Calculated properties

Within PBEsol, a Mn dopant on a Cr site (MnCr) in Cr₃Ga (Pm3̄n) (sublattice concentration 1/24) (remark: doubtful) is found to have a D(E) averaged from about 0.4 eV below to about 0.4 eV above EF of 0.675 states/eV per atom. Within r²SCAN, a neutral Si-on-Ni antisite in MnP-type NiSi (Pnma) (32-atom cell) is found to have a D(E) averaged from about 0.4 eV below to about 0.4 eV above EF of 0.325 states/eV per atom. Within optB88-vdW, a neutral Se-on-Pd antisite (site 1 of 2) in PdSeS (P21/c) (24-atom cell, from the pure elements) (remark: doubtful: it includes the strain energy of another functional's geometry) is found to have a defect formation energy of 1.44 eV. A (001)-oriented surface of lautite (CuAsS) (film 5.4 angstroms in thickness) was studied in PBE+D4 (remark: doubtful: it includes the strain energy of another functional's geometry), where its surface formation energy equals 1.13 J/m². Ge₂Sb₂Te₅ (Cm) was studied in r²SCAN, where its cell parameter a equals 13.56 Å, its b equals 6.065 Å, its c equals 9.588 Å, its density ρ equals 5.951 g/cm^3, its average nearest-neighbor distance ⟨dNN⟩ equals 2.816 Å and its β (conventional cell) equals 133.4 °. As measured, Ge2Sb2Te5 (trigonal, P-3m1) has a density of 6.35 g/cm³ (single crystal, X-ray density). HfZrO₄ (P2₁/c) was studied in LDA, where its reciprocal of the direction-averaged inverse hole effective mass equals 2.048 m₀. Within PBEsol, HfNbO₄(100) surface (I4̄m2) (film 7.9 angstroms in thickness) is found to have a surface formation energy of 0.87 J/m². Within PBEsol, a freestanding sheet of HfZr₃S₁₂ is found to have an E_f of -1.30 eV/atom. Within LDA, InI(010) surface (Cmcm) (film 6.2 angstroms in thickness) is found to have a surface formation energy of 0.20 J/m². Within PBE, SrCaPt₆O₈ (Pm3̄) is found to have a density ρ of 11.61 g/cm^3, an average nearest-neighbor distance ⟨dNN⟩ of 2.140 Å, a cell parameter a of 5.886 Å, an average bond length from Ca to its 8 closest atoms of 2.486 Å and an average bond length from Sr to its 8 closest atoms of 2.612 Å. Within PBEsol, rock salt AgI is found to have a cell parameter a of 5.985 Å, a density ρ of 7.275 g/cm^3, an average nearest-neighbor distance ⟨dNN⟩ of 2.992 Å and a min. internuclear distance of 2.992 Å. Experiment gives AgI (iodargyrite, P63mc) a density of 5.69 g/cm³ (measured specific gravity). Within r²SCAN, Sr4Se3S (Pm-3m) is found to have a cell parameter a of 6.223 Å. Ti₄C₃N(112̄0) surface (R3̄m) (film 4.5 angstroms in thickness) was studied in r²SCAN (remark: doubtful: it includes the strain energy of another functional's geometry), where its surface formation energy equals 3.86 J/m². VCo₂Sn(110) surface (Fm3̄m) (film 4.2 angstroms in thickness) was studied in LDA, where its workfunction equals 4.88 eV. Within LDA, the (010) surface of TiMoAl6 (C2/m) (9.5 Å film) (remark: doubtful: it includes the strain energy of another functional's geometry) is found to have a surface formation energy of 2.10 J/m². TaAs (I4₁md) was studied in PBEsol, where its E_f equals -0.59 eV/atom. NbWSi₄ (C2/m) was studied in PBE, where its cell volume per atom equals 14.2 A^3/atom. YGaO₃ (I4/mcm) was studied in LDA, where its E_f equals -2.98 eV/atom. Within PBE, Ta₂O₅ (Pmmn) is found to have an E_f of -2.85 eV/atom. When Ta2O5 (phase not stated) is measured, the formation enthalpy is -489 kcal/mol (298 K). A neutral vacancy on the Te sublattice (VTe) in Cu₃TeS₃Cl (R3m) (32-atom supercell, referenced to the pure elements) was studied in r²SCAN, where its defect formation energy equals 1.76 eV. hcp Au(101̄0) surface (P6₃/mmc) (film 15.1 angstroms in thickness) was studied in r²SCAN, where its workfunction equals 5.23 eV. As measured, Au (Fm-3m) has a work function of 5.1 eV (approximate). Within WC, Sc₂TiSiO₇ (Cm) is found to have a computed energy band gap of 4.13 eV. Within PBEsol, Ga₂Al₄As₃Sb₃ (Pm) is found to have an E_f of -0.22 eV/atom. Within SCAN, a neutral vacancy on the Ga sublattice (VGa) (site 2 of 6) in a sheet of Ga₂TeSe (36 atoms per supercell) is found to have a workfunction of 5.44 eV. Within PBE, Pd₂BC₂ (I4/mmm) is found to have a computed energy band gap of 0.00 eV. GaAlN₂ (Cm) was studied in HSE06@PBE, where its computed maximum gap around the Fermi energy equals 4.042 eV and its computed energy of the lowest unoccupied state relative to the highest occupied state equals 4.042 eV. Pd₃PAs (Pmm2) was studied in PBEsol, where its computed energy band gap equals 0.00 eV. A (111)-oriented surface of gray tin (Sn) (slab thickness 3.8 Å, H-passivated) was studied in PBEsol, where its electron affinity equals 4.28 eV. A neutral vacancy on the Nb sublattice (VNb) in TaNbS₃Se (P3m1) (24 atoms per supercell) was studied in PBE+D3(BJ), where its mean outward NN displacement Δr around the defect equals 0.069 Å and its maximum host-atom displacement Δr_max equals 0.085 Å. Within PBE, a (110) film of RuNi (about 9 Å thick ({100} on the underlying cubic axes), with Al for the outermost Ru) is found to have an average nearest-neighbor distance ⟨dNN⟩ of 2.548 Å, a z_max − z_min of the atomic positions of 7.276 Å and a dNN between a substituted site and the rest of the film of 2.584 Å. A freestanding sheet of B₃P₂N (Cmcm) (number of layers: 2) was studied in HSE06, where its valence band maximum below the vacuum level equals 4.75 eV. Within PBE0@PBE, GaInO₃(0001) surface (R3̄) (film 9.4 angstroms in thickness) is found to have a valence band maximum below the vacuum level of 8.06 eV.